Simulation summary

At the PBEsol ΔSCF on r2SCAN+rVV10 geometries level, a surface Ru atom (bonded to 9 Ru, and to Cl and Ti of the adsorbate; 0.1 Å above the adsorbate-free surface's top heavy atom; one of 2 alike) beside the adsorbed product of the step TiCl3* → TiCl2* + Cl* (earlier: TiCl4 dissociates at its bond to Cl) on bare Ru(0001) slab (coverage 0.99 per nm²) (remark: its lab check passed, but had no case like this; the product may have lower forms) shows a Ru 3d5/2 BE (vs. EF, one-point calibration to experiment) of 279.78 eV and a XPS chemical shift of Ru 3d5/2 from the substrate component of -0.21 eV.